First-principles data

We ran HSE06//r²SCAN+rVV10 on Br/4H-SiC(11-20) at 1.9 Br per nm², starting from the bare surface (surface area of 1.07 nm² per cell) (remark: r2SCAN+rVV10 missed its lab check on level shifts) and found that its highest occupied state of the slab's upper half relative to the vacuum level is -5.98 eV and its LUMO level of the upper half of the slab relative to vacuum is -4.41 eV.